{"compound": "NbRuSr2O6", "space_group": "Fm-3m, cubic", "system": "Ni_Ru, 1 of 4 replaced", "method": "optB88-vdW", "D(E) averaged from about 0.4 eV below to about 0.4 eV above EF [states/eV per atom]": 0.336, "spin polarization near the Fermi level [%]": -35.18, "total spin magnetic moment of the cell [Bohr magnetons]": 5.449, "maximum local spin moment [Bohr magnetons]": 1.451}